First-principles data

Crystal, Symmetry, Case, Theory, Remark, Result
gaseous Re(OH)3, -, name: trihydroxorhenium, ωB97M-V//ωB97X-D3(BJ), a ground state's spin is unsure, energy of the relaxed cation relative to the cation at the neutral geometry -0.22 eV
alpha-quartz O2Si, -, "pair made of the oxygen self-interstitial and a zirconium substitutional on silicon, charge -2, atom: Si with 5 O at 1.68 to 1.78 Å, 1.7 Å from the defect", r2SCAN ΔSCF, such values missed their lab check; the frozen core may make Si's shifts 10 to 20% too large, ΔEB(Si 2p) relative to the perfect crystal -2.19 eV; initial-state contribution to the Si 2p core-level shift relative to the perfect crystal -1.90 eV; screening contribution to the Si 2p binding-energy shift with respect to the pristine crystal -0.29 eV
Mo(CH3)I3(ads) → MoI3(ads) + CH3(ads) on Mo(110), -, -, harmonic transition-state theory on optB88-vdW//rev-vdW-DF2, the same calculation in rev-vdW-DF2 missed its lab check on barriers; DFT didn't follow the whole path; the saddle is mainly another motion than the bond's breaking; further bonds break past the saddle, log10 of the forward rate constant in s⁻¹ at 200 °C 6.9; log10 of the forward rate constant in s⁻¹ at 300 °C 7.8; log10 of the forward rate constant in s⁻¹ at 400 °C 8.5
HfO2 (polar orthorhombic Pca2₁) doped with Ni on 3.12% of the cation sublattice and charge-balanced by vacancies on 1.56% of O sites, -, "unstressed, one Hf31NiO63 special quasi-random structure, single-domain, long axis labelled 1, positive 3 along the polarization relative to the fluorite parent phase", HSE06 hybrid DFT, not checked against measurements, elastic constant C44 92 GPa; elastic constant C55 83 GPa; elastic constant C66 123 GPa
the gas-phase ligand exchange Rh(CH2CHCH2)(CO)2 + AlH3 → RhH(CO)2 + AlH2(CH2CHCH2), -, -, transition-state theory with Eckart tunneling on PBE0-D3(BJ)//ωB97X-D3(BJ), "not checked against measurements; in ωB97M-V at 300 °C it's limited by the products' separation, so only an upper bound; overstated, as the saddle lies below the reactants", log₁₀[k∞(100 °C)/(cm³ molec⁻¹ s⁻¹)] -19.1; log₁₀[k∞(200 °C)/(cm³ molec⁻¹ s⁻¹)] -16.4; log₁₀[k∞(300 °C)/(cm³ molec⁻¹ s⁻¹)] -14.7; log₁₀[k∞(400 °C)/(cm³ molec⁻¹ s⁻¹)] -13.4
amorphous In-Ga-Zn-O (In:Ga:Zn = 2:1:3), -, "Ga atom (bonded to 4 O; 3.64 Å from the defect) at an O vacancy (charge 0; the missing O was bonded to 2 In, 1 Ga and 1 Zn; nearest metals In at 1.9 Å, In at 2.2 Å, Ga at 2.4 Å, Zn at 3.0 Å and Zn at 3.4 Å)", r2SCAN meta-GGA, such values missed their lab check; a learned potential made the glass; includes a lasting rearrangement of the glass, ⁷¹Ga C_Q 15.7 MHz; ηQ 0.83
"one Pt atom on free-standing monolayer 1H-MoS2 with one S vacancy in the upper face, at 6% biaxial tension", -, -, rev-vdW-DF2 on r2SCAN+rVV10 geometries, not checked against measurements, "through-sheet diffusion barrier from above, starting at the landing site 2.33 eV; penetration barrier from below, relative to the landing site 0.39 eV"
gas-phase reaction Ru(C2H5)Cp(CO)2 + cyclo[OSiH2OSiH2OSiH2] → Ru(OSiH2OSiH2OSiH2CH2CH3)Cp(CO)2, -, second reactant: a molecular model of a siloxane ring of three Si; surface modeled: silica, ωB97X-D3(BJ), -, S(TS) − S(separated reactants) at 298 K and 1 bar on the singlet spin surface -188.7 J/(mol K); change in zero-point energy on going from the free reactants to the singlet transition state -4.4 kJ/mol
the reaction Ta(NH)Cl4* → Ta(NH)Cl3* + Cl* on N-terminated ε-TaN(10-11), -, -, harmonic transition-state theory on RPBE//rev-vdW-DF2, a bond is so stretched that an adsorbate may be little more than its pieces; the path may not begin at the reactant's pose, log10 of the forward rate constant in s⁻¹ at 200 °C 11.5; log10 of the forward rate constant in s⁻¹ at 300 °C 11.7; log10 of the forward rate constant in s⁻¹ at 400 °C 11.8
amorphous Si3N4 with 4.3 NH2 and 4.3 NH per 100 Å² of surface, -, "reaction [C2H3O2]* + HfCpCl3 → Cl* + [C2H3O2]Hf(C5H5)Cl2 (HfCpCl3 = trichloro(cyclopentadienyl)hafnium) at a full inhibitor layer of acetic acid (bound by AcOH + NH2* → C2H3O2* + NH3; 4.3 per nm²), less one molecule per cell,, 1.16 nm² supercell", r2SCAN+rVV10, one patch of a glass that a learned potential made; the slab has a lower form, d(Hf–O) of the reacting pair at the TS 2.26 Å; d(Cl–Si) of the reacting pair at the TS 2.33 Å; d(Hf–Cl) of the reacting pair at the TS 2.60 Å; d(O–Si) of the reacting pair at the TS 2.23 Å
GaInO4Zn, "P2/m, no. 10", "pair made of a nitrogen substitutional on oxygen and an aluminum substitutional on zinc, Ga and Zn in ordered rows, defect charge 0, O site: O–Ga 1.89–1.90 Å (×2), O–Zn 1.99–2.34 Å (×2)", r2SCAN meta-GGA, -, average Bader charge of 2 O atoms 3.9 Å from the defect center -1.31 e; Bader partial charge q on one oxygen atom lying 4.0 Å from the defect center -1.28 e; Bader partial charge q on one zinc atom lying 4.1 Å from the defect center 1.33 e; Bader partial charge q on one oxygen atom lying 4.4 Å from the defect center -1.30 e
Zn impurity at the Σ5 (210)[001] symmetric tilt grain boundary in face-centered cubic Cu, -, solute coverage of one atom per 0.86 nm², DFT (PBEsol), the same calculation in r2SCAN missed its lab check, "E_seg at the most favorable segregation site, relative to a substitutional site in bulk Cu (negative if bound) -0.17 eV"
bare (0001)-oriented ruthenium surface, -, "surface Ru atom (bonded to H and 9 Ru, and to C of the adsorbate; 0.1 Å above the adsorbate-free surface's top heavy atom) beside reacted MeCHO (split into C2H3O (on Ru) and H (on Ru)), areal coverage of 0.99 per square nanometer", r2SCAN+rVV10, other products may be lower, d(Ru–H) 1.84 Å; d_min(Ru–Ru) 2.67 Å; largest bonded Ru–Ru distance 2.77 Å; r(Ru_surf–C_ads) 2.02 Å
"(Ca, Zr)-codoped w-Al0.75Sc0.25N with Ca on 4.17% and Zr on 4.17% of cation sites", -, "cell relaxed to zero stress, single Al32Sc12Zr2Ca2N48 SQS, lowest-energy polarization inversion path found with no imposed uniformity, 48 f.u.", DFT (PBEsol), not checked against measurements, polarization switching barrier 57.7 meV per formula unit
Co, P63/mmc, "cleavage on the (10-10) plane, cut between atomic planes 1.42 Å apart", DFT (PBEsol), -, largest local moment μ_max for a cleavage gap opened by 0.15 Å without relaxation 1.66 μB; largest local moment μ_max for a cleavage gap opened by 0.3 Å without relaxation 1.69 μB; largest local moment μ_max for a cleavage gap opened by 0.45 Å without relaxation 1.72 μB; largest local moment μ_max for a cleavage gap opened by 0.52 Å without relaxation 1.74 μB; largest local moment μ_max for a cleavage gap opened by 0.6 Å without relaxation 1.75 μB; largest local moment μ_max for a cleavage gap opened by 0.8 Å without relaxation 1.78 μB
"layered hexagonal GaN doped with 45.8 cat% Sc, held flat", -, "σ = 0, single SQS configuration, Ga26Sc22N48", r2SCAN+rVV10, not checked against measurements, total energy difference with respect to the wurtzite phase 107.5 meV per formula unit